DFT results

a-Si3N4 with 4.3 NH2/nm² and 4.3 NH/nm², RuO4 adsorbed on a full inhibitor layer of CF3COOH (bound by CF3COOH + NH2* → C2O2F3* + NH3; 3.4 per nm²), 1.16 nm² cell / transition-state theory on optB88-vdW//r²SCAN+rVV10 (remark: not checked against measurements; one patch of a glass that a learned potential made; the slab has a lower form; with estimated vibrations) / kB T² d ln k_des/dT for molecular desorption at 250 °C: 0.52 eV / lg(k_des/s⁻¹), molecular desorption, T = 150 °C: 9.2 / lg(k_des/s⁻¹), molecular desorption, T = 250 °C: 10.4 / lg(k_des/s⁻¹), molecular desorption, T = 350 °C: 11.2
amorphous SiO2 with 4.1 OH per nm², MoO2Cl2 adsorbed on a full inhibitor layer of pyridine (bound by pyridine → pyridine*; 2.1 per nm²), less one molecule per cell,, 1.45 nm² cell / transition-state theory on HSE06-D3(BJ)//r²SCAN+rVV10 (remark: not checked against measurements; one patch of a glass that a learned potential made; the slab has a lower form; with estimated vibrations) / kB T² d ln k_des/dT for molecular desorption at 400 °C: 1.01 eV / lg(k_des/s⁻¹), molecular desorption, T = 250 °C: 7.5 / lg(k_des/s⁻¹), molecular desorption, T = 400 °C: 9.7 / lg(k_des/s⁻¹), molecular desorption, T = 550 °C: 11.1